Calculated properties

formula & symmetry & case & method & remark & result \\
\hline
Mg5GaSn & P4/mmm, no. 123 & Si_Ga center, substituted fraction x = 1/8 & AM05 & doubtful & density of states N(E) averaged over approximately EF ± 0.4 eV 0.288 states/eV per atom \\
CrTi2MoN4 & P3m1, no. 156 & - & HSE & doubtful: it includes the strain energy of another functional's geometry & E_f -0.79 eV per atom \\
LaY3Ga4 & P4/mmm, no. 123 & Pb_Ga center, substituted fraction x = 1/16 & MS-PBEl & doubtful: it includes the strain energy of another functional's geometry & ΔE_sub 0.33 eV \\
TiNb3C2P2 & P3m1, no. 156 & - & MACE-MPA-0 (machine-learned potential) & - & minimum optical phonon frequency ω_min at the Γ point (imaginary modes negative) 108.9 cm⁻¹ \\